formula; system; method; remark; result
the second intermediate in the aqueous cleavage of the Si-O bond of SiF3-OSi(CH3)3 (a cluster model of a silylated oxide or low-k film) by HF; "3 further explicit waters, etchant at 1 mol/L, associative path; at this point: adduct"; B3LYP-D4/C-PCM; -; Si-O bond distance (bond to the leaving group) 1.871 Å
single B_Sc defect 2.6 Å beneath the Sc-terminated ScSi(010) surface; axes c < a < b, B relaxes off the site; rev-vdW-DF2; "this method missed its lab check on pure metals; metastable, as a structure with a displaced host atom lies over 1 eV lower; reference state: run without spin, though it may be magnetic"; energy of segregation from the corresponding site 4.8 Å deep to this site (negative if favorable) 0.20 eV